Calculated properties

Q: What does rVV10 give for a neutral selenium vacancy defect (site 1 of 2) in trigonal ordered PtSSe0.5Te0.5 in #156 (periodic cell with 36 atoms)?
A: The density of states within about 0.4 eV of the Fermi level is 0.318 states/eV per atom.